Calculated properties

Task: estimate the r²SCAN+rVV10 result for tetragonal HfO2 in P42/nmc with Al at 6.25% of the cation sites, compensating O vacancies at 1.56% and non-compensating O vacancies at 1.56% of the O sites (unstressed, disorder represented by a single Hf30Al2O62 quasirandom cell) (remark: not checked against measurements; the tetragonal cell is distorted, and is tetragonal only on average; the cell is held, and may deform if free).
Answer: average high-frequency dielectric constant ε∞ 4.79

Q: What does DD-PBE0 give for O at an interstitial site in amorphous In-Ga-Zn oxide (In:Ga:Zn = 1:1:2 at. ratio) (at a site where it rests at charge 0 as a peroxide ion, with O bonded to Ga at 1.93 Å, In at 2.19 Å, and O bonded to In at 2.07 Å, Zn at 2.20 Å, Fermi level at the conduction band minimum, against ½O2) (remark: a learned potential made the glass; not checked against measurements, and a related check on crystals missed; a single hole may be bound too weakly; one site in one model)?
A: The E_form, charge state -1 is 0.03 eV.

Q: What does PBEsol on HSE06 geometries give for the Ge-vacancy pair (Ge_Ga–Va_Ga) in alpha-gallium(III) nitride (charge +1, spin 3/2, about C1 symmetry, nucleus: Ga with 4 N at 1.93 to 1.94 Å, 3.89 Å from the atom with the most spin, mean of 3 alike) (remark: the ground state is unsure)?
A: The ⁶⁹Ga quadrupole coupling constant is 10.3 MHz and the integrated spin magnetization in the atom's Voronoi volume is -0.001 electrons.

Q: What does HSE06 give for N on Ge's site in diamond-cubic Ge (Fd-3m) (net spin 0 μB at charge +1 and 1 μB at charge 0)?
A: The configuration-coordinate difference ΔQ between the q = +1 and q = 0 equilibrium geometries is 0.85 amu^½ Å and the largest shift in atomic position between the relaxed +1 and 0 charge states is 0.02 Å.

Task: estimate the PBEsol result for the open step along [11-2] on the N-ended (111) surface of TiN (Fm-3m) (unreconstructed, one layer high, from the vicinal (375) surface with terraces 7.4 Å wide, second lowest-energy edge termination in PBEsol at midway chemical potentials, whose least coordinated atom is N with 2 neighbours, stoichiometric, for the Ti atom with 5 neighbours within 2.53 Å).
Answer: displacement Δz from the ideal bulk site along the outward normal of the vicinal surface 0.12 Å, average relative bond-length change Δd/d_bulk -1.9 % and centre of gravity of the occupied d states referenced to the Fermi energy -3.20 eV

Task: estimate the transition-state theory on rev-vdW-DF2//r²SCAN+rVV10 result for the reaction [C2H3O2]* + Ru(acac)3 → acac* + [C2H3O2]Ru(acac)2 (Ru(acac)3 = tris(acetylacetonato)ruthenium) at a full inhibitor layer of acetic acid (bound by AcOH + NH2* → C2H3O2* + NH3; 4.3 per nm²), less one molecule per cell, on amorphous Si3N4 with 4.3 NH2 and 4.3 NH per nm² (1.16 nm² cell, gas at 10 Pa) (remark: not checked against measurements; its edge-sharing tetrahedra may be unusually reactive; one patch of a glass that a learned potential made; the slab has a lower form; with estimated vibrations).
Answer: log k (base 10, k in s⁻¹) for the surface reaction from the adsorbed state at 250 °C -22.6

Q: What does r²SCAN on HSE06 geometries give for F on O's site next to a vacancy of Ge in rutile GeO2 (P42/mnm) (charge -2, spin 1/2, about Cs symmetry, nucleus: F with 2 Ge at 1.90 to 1.91 Å, part of the defect, 3.97 Å from the atom with the most spin) (remark: in a test radical the isotropic part was over 25% off the all-electron value)?
A: The ¹⁹F isotropic hfc constant is -0.66 MHz and the axial component b of the fluorine-19 hyperfine interaction (A∥ = a_iso + 2b) is 0.95 MHz.

Q: What does HSE06 give for a Cu interstitial defect (Cu_i) in alpha-aluminum oxide (charge 0, spin 1/2, about C1 symmetry, nucleus: O with 4 Al at 1.89 to 2.03 Å and 1 Cu at 2.33 Å, 3.7 Å from the atom with the most spin) (remark: this charge is never the stable one)?
A: The ¹⁷O HFC principal value Aii (lowest in magnitude) is -22.3 MHz, the ¹⁷O A-tensor eigenvalue of intermediate magnitude is -22.3 MHz, the ¹⁷O principal hyperfine coupling constant (largest in magnitude) is -27.1 MHz and the core contribution to the ¹⁷O Fermi contact term is 0.67 MHz.